Simulation summary

At the DFT (r2SCAN) level, CsGeTaS5 (P-1) shows a volume of 27.5 Å³/atom.
According to BEEF-vdW, Hf2Zr2Se7Te (Pm) (-0.75% uniaxial strain along [100]) has a volume of 28.3 Å³/atom.
According to DFT (r2SCAN), Mg2Hg3ZnS6 (P3m1) (0.5 GPa) has a volume of 23.6 Å³/atom.
At the DFT (r2SCAN) level, Sr3Hf2S7 (I4/mmm) shows a volume of 25.1 Å³/atom.
According to hybrid DFT (HSE06), MgSc2GeN4 (I-42m) (uniaxial strain ∥ [100]: -1%) has a volume of 13.2 Å³/atom.
According to DFT (PBEsol), ScTiNi2 (P4/mmm) has a volume of 14.3 Å³/atom.
According to MEAM (force field), Co4Fe3Ni (P-4m2) (12 GPa) has a volume of 10.8 Å³/atom.
At the OFR2 level, TiPt2Si6 (P-3m1) shows a volume of 16.0 Å³/atom.
At the PET-OMat-S (machine-learned potential) level, SrCuTeO6 (P-31c) (ε_biax = +0.8% in the (0001) plane) shows a volume of 14.1 Å³/atom.
According to DFT (PBEsol), YScInN3 (Imm2) has a volume of 12.7 Å³/atom.
At the rev-vdW-DF2 level, TaMo3S2Se4Te2 (P3m1) shows a volume of 21.0 Å³/atom.
According to DFT (r2SCAN), FrNa2LiCu2P2 (C2/m) (4 GPa) has a volume of 20.6 Å³/atom.